Computed values

* CuPt-ordered In₀.₅Ga₀.₅Sb(11-20) surface, 6.8 Å thick film: r2SCAN meta-GGA surface formation energy 0.5 J m-2